first transition state in the aqueous cleavage of the Si-H bond of Si(SiH3)(OH)2-H (a cluster model of silicon) by water (helped by NH3), 3 further explicit waters, etchant at 1 mol/L, associative path; at this point: Si-O forms and H transfer by B3LYP-D4/C-PCM => Si-H bond distance (bond to the leaving group) 1.484 angstrom, abs(ν_imag) 600 cm⁻¹, forming Si–O bond distance 2.041 angstrom, angle between the forming bond and the leaving-group bond 84 degrees
cubic AuAl2 in Fm-3m, Na-for-Al substitution (Na(Al)), rich limits set by the pure elements or spontaneous vacancies, ignoring other compounds by optB86b-vdW on r2SCAN geometries (remark: not checked against measurements) => defect formation energy of dissolved Na, Au-rich chemical potentials, bulk Na reference 0.48 eV, defect formation energy of dissolved Na, Al-rich chemical potentials, bulk Na reference 1.14 eV
wurtzite ZnO in P63mc, Cu–Na defect pair (Cu(Zn)–Na(Zn)), charge 0, spin 1, about Cs symmetry, nucleus: Zn with 4 O at 1.96 to 1.97 Å, 3.25 Å from the atom with the most spin, mean of 2 alike by DD-PBE0 on HSE06 geometries (remark: the isotropic part lacks core polarization) => ⁶⁷Zn isotropic hyperfine interaction A_iso -3.81 MHz, axial hyperfine parameter b(⁶⁷Zn) (where A∥ = a + 2b) 0.49 MHz
orthorhombic Si2N2O in Cmc21, Co-for-Si substitution (Co(Si)), charge +1, spin 3, about C1 symmetry, nucleus: O with 1 Si at 1.63 Å and 1 Co at 1.74 Å, 1.74 Å from the atom with the most spin by DD-PBE0 on HSE06 geometries => isotropic ¹⁷O hyperfine constant A_iso -16.1 MHz, anisotropic ¹⁷O hyperfine coupling constant b (A∥ = a + 2b) -3.38 MHz, e²qQ/h for ¹⁷O 2.49 MHz, integrated spin magnetization in the atom's Voronoi volume 0.343 electrons
2H-phase MoSe2 (P63/mmc) with 4.17% Sn-for-Mo substitution (dopant concentration 6.7×10²⁰ cm⁻³), bulk layered crystal, periodic array of neutral dopants, at the undoped r2SCAN+rVV10 lattice, no spin-orbit coupling by r2SCAN on r2SCAN+rVV10 geometries (remark: not checked against measurements) => calculated doping-induced change in the separation of the host-like conduction and valence band edges 0.097 eV
Ti at the Rh(111)/N-terminated wurtzite AlN(000-1) coincidence interface, one solute atom per 0.75 nm², matched at 4:3 surface cells, rotated by 30°, AlN strained by -0.1% and -0.1% by DFT (r2SCAN) (remark: not checked against measurements; an idealized interface, with no sites tried inside the AlN; includes a transfer of charge that parted faces wouldn't have) => surface segregation energy E_seg^surf relative to substitution in bulk Rh, solute on the AlN fracture surface (negative if bound) -2.77 eV
ZrSi2 in Cmcm, interstitial Li by DFT (r2SCAN) => net Bader charge of lithium 0.78 e, Li magnetic moment 0 μB, trace of the relaxation volume tensor 9.7 Å^3, d_min(Li-Si) 2.22 angstrom, d_min(Li-Zr) 2.85 angstrom
reaction Ir(MeCp)(chd)* → Ir(chd)* + (MeCp)* on Ir(111) precovered with 7.4 O per nm², 1.61 nm² cell, chd: 1,3-cyclohexadiene by harmonic transition-state theory on r2SCAN+rVV10//rev-vdW-DF2 (remark: the same calculation in rev-vdW-DF2 missed its lab check on clean surfaces' barriers; the path may rise further; any barrier to entering the layer is left out; only an estimate, as no saddle converged; may be too fast, as any rise to the separated fragments isn't counted) => base-10 logarithm of the reaction probability per incident gas molecule at 300 °C, if not blocked by the layer -1.9
NH2 adsorption on fluorinated bixbyite Y2O3(111), F coverage 9.3 nm⁻², coverage 0.52 per nm², intact by HSE06-D3//r2SCAN+rVV10 (remark: not checked against measurements; one of several forms of this termination) => adsorption energy (negative if bound) -0.77 eV
one Co adatom at the A step of Ru(0001), the step with a square microfacet by transition-state theory on r2SCAN+rVV10 with PBEsol's prefactor (remark: this method missed its lab check on barriers; the slab's magnetism may be an artefact) => single-path rate of terrace migration by hopping at 25 °C 2.6e+09 s⁻¹, single-path rate of terrace migration by hopping at 100 °C 1.1e+10 s⁻¹, single-path rate of terrace migration by hopping at 250 °C 5.7e+10 s⁻¹, single-path rate of terrace migration by hopping at 400 °C 1.4e+11 s⁻¹
Si(100)-(2×1) with the dangling bond of each dimer atom saturated by H, band of the antisymmetric C-H stretch of CH2 bonded to C and N (3 modes per cell) at the reacting site after the step Si-H* + Hf(NEt2)4 → Si-Hf(NEt2)3* + HNEt2, 1.2 nm² cell by rev-vdW-DF2 (remark: the product may have lower forms) => mean length of the bonds involved in the stretch 1.111 angstrom
4H-SiC, Cl–Ga defect pair (Cl(C)–Ga(Si)), 4H polytype, charge -1, spin 1/2, on the hexagonal site of C and the hexagonal site of Si, about C1 symmetry, nucleus: Ga with 3 C at 1.93 to 1.94 Å and 1 Cl at 2.32 Å, part of the defect, 3.83 Å from the atom with the most spin by hybrid DFT (HSE06) (remark: the isotropic part lacks core polarization) => ⁶⁹Ga isotropic hyperfine coupling -0.45 MHz, b(⁶⁹Ga) (axial hf term, A∥ = a + 2b) 0.07 MHz